Calculated properties

r2SCAN meta-GGA run on AuPdBa₂ in Fm3̄m finished: E_form = -0.65 eV per atom
r²SCAN+rVV10 run on Cs2Au2NpTe4 in C2/m finished: E_form = -0.92 eV per atom
r2SCAN meta-GGA run on BiNiAs in P2₁/c finished: E_form = -0.12 eV per atom
r2SCAN meta-GGA run on InAu₆Mg in I4/mmm finished: E_form = -0.24 eV per atom